DFT-LDA predicts that ordered LiAl<sub>0.75</sub>Ga<sub>0.25</sub>Se<sub>2</sub> (I-4m2, tetragonal) (remark: doubtful: it includes the strain energy of another functional's geometry) has a formation energy referenced to the P-4m2 phases of LiGaSe<sub>2</sub> and LiAlSe<sub>2</sub> of 0.386 meV/atom.